Simulation summary

Task: estimate the HISS result for Fr₂Au₂SeS (Amm2, orthorhombic).
Answer: calculated energy gap 2.81 eV

Q: What does HSEsol give for Hf₂V₃Co (R3̄m, rhombohedral)?
A: The frequency of the lowest Γ-point optical mode (negative values denote imaginary frequencies) is 41.75 cm⁻¹.

Q: What does optB86b-vdW give for Mg2HgO3 (C2/c)?
A: The calculated energy gap is 0.00 eV.

Q: What does SevenNet-l3i5 (machine-learned potential) give for Y3AlC (Pm-3m)?
A: The frequency of the lowest Γ-point optical mode (negative values denote imaginary frequencies) is 101.9 cm⁻¹.

Task: estimate the LDA result for SnGeC (F222).
Answer: volume per atom 18.4 Å³/atom

Task: estimate the PBEsol+DMFT result for Na₂Fe₂OTe₂ (I4/mmm, tetragonal) (lattice parameters set to Na₂Fe₂OSe₂ values).
Answer: maximum long-time d-shell magnetic moment in the paramagnetic phase 3.214 μ_B and largest instantaneous d-electron local moment 3.304 μ_B

Task: estimate the PBEsol result for Mo₃Cu (P2/m, monoclinic).
Answer: vt (polycrystal) 2.783 km s⁻¹ and Debye temperature from elastic wave velocities 382.2 K

Q: What does LDA (VWN) give for SrNiAgSi₂ (F222, orthorhombic)?
A: The D(E) averaged from about 0.4 eV below to about 0.4 eV above EF is 0.562 states/eV per atom.

Q: What does HSE06 give for HgZn₃Se₂Te₂ (R3m, rhombohedral) (+2% axial strain along [11̄00] at fixed cross-section)?
A: The calculated minimum direct band gap is 0.429 eV, the energy relative to the unstrained structure is 2.770 meV atom⁻¹ and the uniaxial tensile stress (negative in compression) is 1.581 GPa.

Q: What does r2SCAN give for Pd₅Ge (C2/m, monoclinic)?
A: The frequency of the lowest Γ-point optical mode (negative values denote imaginary frequencies) is 67.10 cm⁻¹.

Task: estimate the HSE06 result for Al₅AgSe₈ (F4̄3m, cubic).
Answer: Γ-point frequency of the computational cell's topmost phonon branch 390.0 cm⁻¹

Q: What does PBEsol give for GaAl2B2As5 (R3m)?
A: The formation enthalpy is -0.05 eV/atom.

Q: What does PBEsol give for ordered Mg₀.₂₅Zn₀.₇₅Te (P4̄3m, cubic) (+3% biaxial strain parallel to (110)) (remark: without LO-TO splitting)?
A: The highest optical phonon frequency at Γ is 253 cm⁻¹.

Q: What does PBEsol give for ordered Ba₀.₅Ca₀.₅ (Fd3̄m, cubic)?
A: The intraband plasma frequency ωp (isotropic average) is 2.147 eV and the ρ × λ (directional average) is 31.00 10⁻¹⁶ Ω m².

Q: What does r2SCAN give for Pd3PtIn4 (Pm)?
A: The formation enthalpy is -0.56 eV/atom.

Task: estimate the HSE06 result for ordered Ge₀.₅Si₂.₅C (Pmm2, orthorhombic) (ε_[100] = +3.6%, uniaxial).
Answer: frequency of the lowest Γ-point optical mode (negative values denote imaginary frequencies) 108.4 cm⁻¹